Within MACE-MPA-0 (machine-learned potential), MgSiO3(100) (C2/m) (10.3 Å film) is found to have an E_surf of 0.86 J/m².
The (110) surface plane of tetrataenite (FeNi) (8.7 Å film) was studied in PBEsol, where its E_surf equals 2.77 J/m².
Within MACE-MPA-0 (machine-learned potential), ScVGe2Si2(010) (Amm2) (7.3 Å film) is found to have an E_surf of 1.24 J/m².
The (11-20) surface plane of cadmium zinc sulfide (Cd2Zn3S5) (R3m) (5.9 Å film) was studied in PBEsol, where its E_surf equals 0.45 J/m².
Within PBEsol, Pt2Mo-type VNi2(001) (15.0 Å film) is found to have an E_surf of 3.07 J/m².
Within r2SCAN, the (10-10) surface of InGa2P3 (P63mc) (3.4 Å film) is found to have an E_surf of 0.54 J/m².
Within PBEsol, intermetallic Th2Al(101) (I4/mcm) (9.0 Å film) is found to have an E_surf of 1.40 J/m².
bcc In(111) (9.7 Å film) was studied in r2SCAN, where its E_surf equals 0.30 J/m². Experimentally, In (phase not stated) has a mean surface energy of 0.674 J/m² (high temperature, printed temperature unit doubtful).
D022 VAl3(100) (5.7 Å film) was studied in PBEsol (remark: doubtful: it includes the strain energy of another functional's geometry), where its E_surf equals 2.09 J/m².
The (010) surface of In2GaAlSb4 (Cm) (6.8 Å film) was studied in PET-OMAD-S+D3(BJ) (machine-learned potential), where its E_surf equals 0.73 J/m².
Within PBEsol, the (10-10) surface of TiS (P63/mmc) (8.3 Å film) (remark: doubtful: it includes the strain energy of another functional's geometry) is found to have an E_surf of 1.37 J/m².
Within vdW-DF2, the (11-20) surface of gray As (R-3m) (9.5 Å film) (remark: doubtful: it includes the strain energy of another functional's geometry) is found to have an E_surf of 0.57 J/m².
Within MACE-MPA-0 (machine-learned potential), the (010) surface plane of nickel phosphide (NiP) (Pbca) (10.3 Å film) is found to have an E_surf of 0.93 J/m².
Within WC, the (10-10) surface plane of cesium tantalum telluride (CsTaTe3) (P6_3/mmc) (20.7 Å film) (remark: doubtful: it includes the strain energy of another functional's geometry) is found to have an E_surf of 0.15 J/m².
Within MACE-MPA-0 (machine-learned potential), the (110) surface of TiCoNiAl (P4mm) (4.2 Å film) is found to have an E_surf of 1.69 J/m².
The (110) surface of BeZnO2 (I-42d) (7.6 Å film) was studied in MACE-MPA-0 (machine-learned potential), where its E_surf equals 1.18 J/m².
Within PBE, Hg3O2Cl2(001) (P2_1/c) (6.4 Å film) (remark: doubtful: the cells may differ in a second way, such as a distortion that only some of them made, so their differences needn't come from the stated change) is found to have an E_surf of 0.01 J/m².
Within PBE, the (110) surface of OsCoSb4 (P2/m) (11.3 Å film) (remark: doubtful: it includes the strain energy of another functional's geometry) is found to have an E_surf of 1.04 J/m².
Within PBEsol, zinc blende AlAs(110) (F-43m) (10.1 Å film) is found to have an E_surf of 0.82 J/m².
Within PBEsol, Cu4OS(110) (P-43m) (9.6 Å film) is found to have an E_surf of 0.46 J/m².
Within PBE, the (110) surface of ZnTe (F-43m) (17.2 Å film) (remark: doubtful: it includes the strain energy of another functional's geometry) is found to have an E_surf of 0.23 J/m². Experimentally, the (110) surface of ZnTe (F-43m) has a surface energy of 0.56 J/m² ((110) face, fracture energy, fracture experiments).
Within PBEsol, the (010) surface plane of hafnium tin oxide (HfSnO4) (P2_1/m) (6.9 Å film) is found to have an E_surf of 1.24 J/m².
Within PW91, the (11-20) surface of BiP (R3m) (6.1 Å film) (remark: doubtful: it includes the strain energy of another functional's geometry) is found to have an E_surf of 0.51 J/m².
Within PBEsol, the (010) surface plane of titanium silicide (TiSi) (Cmmm) (6.2 Å film) is found to have an E_surf of 1.34 J/m².
intermetallic AgIn(100) (C2/m) (14.4 Å film) was studied in WC (remark: doubtful: it includes the strain energy of another functional's geometry), where its E_surf equals 0.73 J/m².
Within MACE-MPA-0 (machine-learned potential), the (110) surface of rock-salt HfN (Fm-3m) (7.9 Å film) is found to have an E_surf of 2.38 J/m².
Within MACE-MPA-0 (machine-learned potential), Cs2GeCS(11-20) (P-6m2) (5.4 Å film) (remark: doubtful: the cells may differ in a second way, such as a distortion that only some of them made, so their differences needn't come from the stated change) is found to have an E_surf of -0.52 J/m².
intermetallic VAl(110) (P4/mmm) (15.1 Å film) was studied in PBE, where its E_surf equals 1.80 J/m².
The (11-20) surface of CuCrSe2 (R3m) (3.7 Å film) was studied in SevenNet-l3i5 (machine-learned potential), where its E_surf equals 0.39 J/m².
The (11-20) surface of HfNbCN (R3m) (9.6 Å film) was studied in PET-OMat-S (machine-learned potential), where its E_surf equals 2.64 J/m².
rock salt InN(110) (8.2 Å film) was studied in revPBE (remark: doubtful: it includes the strain energy of another functional's geometry), where its E_surf equals 1.29 J/m².
Within r2SCAN, intermetallic CoAuIn2Al2(11-20) (R-3m) (4.2 Å film) is found to have an E_surf of 1.05 J/m².